DFT results

We ran HSE on the vacancy-H pair (V_As–H_i) in ZB gallium(III) arsenide (charge +1, spin 1/2, about Cs symmetry, nucleus: As with 4 Ga at 2.44 to 2.48 Å, 2.48 Å from the atom with the most spin, mean of 2 alike) (remark: this charge is never the stable one; the isotropic part lacks core polarization; in a test radical the isotropic part was over 25% off the all-electron value) and found that its ⁷⁵As isotropic hyperfine coupling constant a_iso is 68.6 MHz and its axial component T of the As-75 hyperfine tensor (A∥ = a_iso + 2T) is 11.6 MHz.